| compound | space group | system | method | remark | result |
|---|---|---|---|---|---|
| monoclinic HfO2 | P2_1/c | substitutional phosphorus impurity at the hafnium site, net spin 0 μB at charge +1 and 1 μB at charge 0, in a metastable form at charge +1 | DD-r2SCAN | one charge is never the lowest (negative U); the carrier changes its orbital on the way; one vibration describes it poorly; other motions may carry the capture; the host also self-traps holes; from an extrapolated curve; such barriers missed their lab check, and real ones can be far lower | activation barrier for capture of a hole at charge 0, Marcus model 0.00 eV |
| diamond cubic Si | Fd-3m | substitutional palladium, net spin 0 μB at charge 0 and 1 μB at charge -1 | DD-r2SCAN | the spin is unsure; other motions may carry the capture; the carrier changes its orbital on the way; such barriers missed their lab check, and real ones can be far lower | activation barrier for capture of a hole at charge -1, Marcus model 0.89 eV |
| beta-Ga2O3 | C2/m | vacancy of O, on the O site with 4 Ga neighbours at a mean 2.01 Å, net spin 0 μB at charge +2 and 1 μB at charge +1, in a metastable form at charge +1 | r²SCAN | one charge is never the lowest (negative U); the host also self-traps holes; from an extrapolated curve; such barriers missed their lab check, and real ones can be far lower | activation barrier for capture of a hole at charge +1, Marcus model 1.48 eV |
| 4H-SiC | - | interstitial tantalum atom, net spin 0 μB at charge +3 and 1 μB at charge +2 | DD-r2SCAN | such barriers missed their lab check, and real ones can be far lower | Marcus barrier for electron capture in charge state +3 1.99 eV; ΔE_b for hole capture, q = +2 (classical, from potential energy curves along the configuration coordinate) 0.42 eV; activation barrier for capture of a hole at charge +2, Marcus model 0.27 eV |
| diamond-cubic Ge | - | germanium vacancy neighboring substitutional gallium, net spin 0 μB at charge -1 and 1 μB at charge -2 | HSE | the spin is unsure; depends on the cell's size; such barriers missed their lab check, and real ones can be far lower | Marcus barrier for electron capture in charge state -1 0.85 eV |
| beta-Si3N4 | - | substitutional rhenium impurity at the silicon site, net spin 0 μB at charge -1 and 1 μB at charge -2, in a metastable form at charge -2 | HISS | one charge is never the lowest (negative U); the carrier changes its orbital on the way; such barriers missed their lab check, and real ones can be far lower | Marcus barrier for electron capture in charge state -1 0.00 eV |
| wurtzite GaN | P6_3mc | interstitial gold atom, net spin 0 μB at charge +1 and 1 μB at charge 0, in a metastable form at charge +1 | r²SCAN | one vibration describes it poorly; from an extrapolated curve; such barriers missed their lab check, and real ones can be far lower | Marcus barrier for electron capture in charge state +1 0.22 eV; activation barrier for capture of a hole at charge 0, Marcus model 0.49 eV |
| α-quartz SiO2 | P3221 | interstitial Li, net spin 1 μB at charge 0 and 0 μB at charge -1 | r²SCAN | one charge is never the lowest (negative U); one vibration describes it poorly; from an extrapolated curve; such barriers missed their lab check, and real ones can be far lower | Marcus barrier for electron capture in charge state 0 0.18 eV; activation barrier for capture of a hole at charge -1, Marcus model 0.55 eV |